Calculated properties

* NiRh2InC [P4/mmm]: DFT-r2SCAN interband imaginary permittivity ε″ at 3 eV 11, interband imaginary permittivity ε″ at 5 eV 11
* monoclinic Sc₄RhPt₅ [C2/m]: DFT-r2SCAN plasma frequency 3.26 eV, Fermi velocity v_F (rms) 4.27 ×10⁵ m/s, figure of merit ρ_0λ 21.2 ×10⁻¹⁶ Ω m², minimum plasma energy ħω_p 3.16 eV, highest plasma frequency ω_p in any direction 3.44 eV, ρλ product along the best axis 19.2 ×10⁻¹⁶ Ω m²
* hexagonal Sc₂Co₃Rh [P6₃/mmc]: DFT-r2SCAN Sc 3d orbital occupancy per atom 1.9, band center ε_3d − E_F of occupied Sc states -2.25 eV, Co 3d orbital occupancy per atom 7.8, band center ε_3d − E_F of occupied Co states -2.46 eV, Rh 4d orbital occupancy per atom 8.4, band center ε_4d − E_F of occupied Rh states -2.97 eV
* rhombohedral silver indium sulfide [R-3m]: DFT-r2SCAN m_e* 0.36 mₑ
* orthorhombic YAuAs₂ [Cmce]: DFT-r2SCAN ρλ along the worst axis 199 ×10⁻¹⁶ Ω m²
* tetragonal Rb₂MnI₂Cl₄ [I4/mmm]: r2SCAN+U+rVV10 Cl 3p orbital occupancy per atom 5.5, centroid of the occupied Cl 3p PDOS (E_VBM = 0) -2.81 eV
* monoclinic Na₃TmBi₂Se₆ [C2/m]: r2SCAN+rVV10 E(VB) − E(VB−1) 0.52 eV
* orthorhombic Sr₄Sn₃VO₁₂ [Fmmm]: r2SCAN+U calculated E_gap with SO coupling 1.11 eV
* monoclinic BaNb₃Te₃ [P2₁/m]: r2SCAN+rVV10 formation enthalpy -0.92 eV/atom
* monoclinic CsScP₂SeS₆ [C2]: r2SCAN+rVV10 S 3p orbital occupancy per atom 4.6, centroid of the occupied S 3p PDOS (E_VBM = 0) -2.10 eV
* CuNi(CN)4 [Cmcm]: r2SCAN+rVV10 band gap pressure coefficient -66.2 meV/GPa, calculated derivative of the band gap with respect to ln V 1.48 eV, calculated direct-gap volume deformation potential a_V 1.52 eV, d ln μ/d ln V of the magnetic moment μ 0.06, inverse volume compressibility 22.3 GPa
* Zr4MnZn3 [P4/mmm]: DFT-r2SCAN plasma frequency 2.83 eV, Fermi velocity v_F (rms) 3.26 ×10⁵ m/s, figure of merit ρ_0λ 21.8 ×10⁻¹⁶ Ω m², minimum plasma energy ħω_p 1.74 eV, highest plasma frequency ω_p in any direction 3.24 eV, ρλ product along the best axis 16.9 ×10⁻¹⁶ Ω m²